Simulation summary

Within DFT-LDA, a sheet of MgAl2H8 (P-3m1) (1 layer) is found to have an electron affinity of 3.5 eV.
Within DFT-LDA, a two-dimensional (2D) nanosheet of PbO (lead(II) oxide) (P4/nmm, #129) (3-layer stack) is found to have an electron affinity of 3.2 eV.
Within r²SCAN+D4, a two-dimensional (2D) nanosheet of Bi2Sb4Se6Te3 (C2/m, #12) (number of layers: 1) is found to have an electron affinity of 4.6 eV.
A sheet of ZnTiSb2 (R3m) (1 layer) was studied in DFT-LDA (remark: doubtful), where its electron affinity equals 4.5 eV.
A sheet of HfPtSSe3 (Cm) (1 layer) was studied in HSEsol (remark: doubtful), where its electron affinity equals 4.7 eV.
A sheet of Tl2Ti2AsPSe10 (Cm) (1 layer) was studied in DFT-LDA, where its electron affinity equals 5.0 eV.
The (11-20) surface of Tl2ClBr (R-3m, #166) (slab thickness = 6.8 Å) was studied in vdW-DF-C09, where its electron affinity equals 3.4 eV.
The (11-20) surface of AlGaNP (P3m1, #156) (slab thickness = 3.5 Å) was studied in DFT (PBEsol), where its electron affinity equals 3.2 eV.
A two-dimensional (2D) nanosheet of β-gallium telluride (number of layers: 1) was studied in HSE06@PBE, where its electron affinity equals 3.6 eV.
The (11-20) surface of HgMgSeTe (R3m, #160) (slab thickness = 4.4 Å) was studied in DFT (PBEsol), where its electron affinity equals 3.6 eV.
The (010) surface of AlIn2P3 (Cc, #9) (slab thickness = 7.0 Å) was studied in r2SCAN meta-GGA, where its electron affinity equals 3.7 eV.
Within PBEsol+D3(BJ), the (11-20) surface of alpha-NaAlO2 (R-3m) (4.3 Å film) is found to have an electron affinity of 2.3 eV.
Within DFT (PBEsol), the (001) surface of MgNaAs (P4/nmm, #129) (slab thickness = 14.2 Å) is found to have an electron affinity of 2.0 eV.
Within DFT-LDA, the (11-20) surface of GaScN2 (P3m1, #156) (slab thickness = 6.8 Å) is found to have an electron affinity of 2.8 eV.
Within DFT (PBE), the (11-20) surface of B2NP (R3m, #160) (slab thickness = 7.2 Å) is found to have an electron affinity of 4.8 eV.
Within DFT-LDA, the (11-20) surface of MgGeN2 (magnesium germanium nitride) (R3m, #160) (slab thickness = 8.0 Å) is found to have an electron affinity of 4.5 eV.
A sheet of Hf2N2ClBr (R3m) (1 layer) was studied in DFT-LDA (remark: doubtful), where its electron affinity equals 4.4 eV.
Within HSE06@PBE, a two-dimensional (2D) nanosheet of Mo3Se5Te (Cm, #8) (number of layers: 1) (remark: doubtful) is found to have an electron affinity of 3.3 eV.
A sheet of PtSSe (P21/m) (2 layers) was studied in r2SCAN meta-GGA, where its electron affinity equals 4.7 eV.
The (100) surface of MgKAs (P4/nmm, #129) (slab thickness = 11.4 Å) was studied in RPBE, where its electron affinity equals 2.3 eV.
The (11-20) surface of CuPt-ordered In2AsSb (R3m) (11.1 Å film) was studied in r2SCAN meta-GGA, where its electron affinity equals 4.1 eV.
Within DFT (PBEsol), the (100) surface of GaIn2P3 (I-4m2, #119) (slab thickness = 10.1 Å) is found to have an electron affinity of 4.3 eV.
The (010) surface of Al3PAsSb (Cm, #8) (slab thickness = 4.1 Å) was studied in r2SCAN meta-GGA, where its electron affinity equals 3.7 eV.
A sheet of Al2TeSe (R3m) (3 layers) was studied in PBE+D3(BJ) (remark: doubtful), where its electron affinity equals 3.7 eV.